DFT results

formula & space group & system & functional & mean strain normal to the load axis [%] \\
\hline
2H-ZnS & - & uniaxial [11$\bar{2}$0] strain of -1.6% & r2SCAN meta-GGA & 0.438 \\
VFeSb & P63/mmc & +3% uniaxial strain along [1-100] & GGA-PBEsol & -1.116 \\
ZrSn$_{2}$S$_{4}$Se$_{2}$ & P3m1, no. 156 & uniaxial [11$\bar{2}$0] strain of +1.5% & r²SCAN+D3(BJ) & -0.379 \\
Ag$_{2}$HgSnS$_{4}$ & I$\bar{4}$2m, no. 121 & uniaxial [001] strain of -1% & r2SCAN meta-GGA & 0.428 \\
C40 CrSi2 & P6222 & +1.5% uniaxial strain along [11-20] & HSE06 hybrid DFT & -0.233 \\
α-rhombohedral B & - & uniaxial [11$\bar{2}$0] strain of -0.75% & r2SCAN meta-GGA & 0.108 \\
Zn$_{2}$SnGeN$_{4}$ & I$\bar{4}$, no. 82 & uniaxial [001] strain of +1% & r2SCAN meta-GGA & -0.378 \\
3R-TaS$_{2}$ & - & uniaxial [0001] strain of -2% & r²SCAN+D3(BJ) & 0.053 \\